compound & case & method & remark & result \\
\hline
4H-SiC(0001) slab whose top-layer Si atoms are each capped with a single H & etch step (*C)3SiH + F(g) → (*C)3Si• + HF(g) (F• taking H), cell area 0.98 nm² & RPBE//r2SCAN+rVV10 & r2SCAN+rVV10 missed its lab check on barriers; a lower path may exist; no saddle was found; on the hexagonally stacked one of this polytype's two terraces; semilocal DFT tends to lower or remove radicals' barriers & overall barrier (largest rise from any state to a later one, desorption included) 0.07 eV \\
nitrogen diffusion from below toward the θ-CuAl2(001) surface with Al termination & N coverage 5.5 nm⁻² (4 per cell), least strongly bound atom, lowest-energy site at depth 2.15–4.3 Å → lowest-energy subsurface site at depth ≤ 2.15 Å, others stay on the surface & rev-vdW-DF2 & not checked against measurements & overall barrier (without zero-point energy) 1.05 eV; zero-point correction to the barrier -0.02 eV; rate prefactor (300 °C) 8e+12 s⁻¹ \\
Cu(111) whose terrace holds 1.1 Br atoms per nm² & etch step *CuBr + *Br → CuBr2(g) (the Cu is an adatom, and takes Br from the terrace), 0.88 nm² supercell & r2SCAN+rVV10 & not checked against measurements; a higher saddle may lie on the way; the open-shell product is less sure & overall barrier (largest rise from any state to a later one, desorption included) 3.51 eV \\
diffusion of subsurface F toward the Si-terminated CoSi2(111) surface & F coverage 4.0 nm⁻² (2 per cell), least strongly bound atom, lowest-energy site at depth 2.58–5.16 Å → lowest-energy subsurface site at depth ≤ 2.58 Å, others stay on the surface & BEEF-vdW on rescaled rev-vdW-DF2 geometries & not checked against measurements; the thin clean slab is slightly more stable with its upper planes slid; a whole plane shifted sideways, so it may depend on the slab's size; the saddle leads to a state with a displaced host atom & overall barrier (without zero-point energy) 0.31 eV \\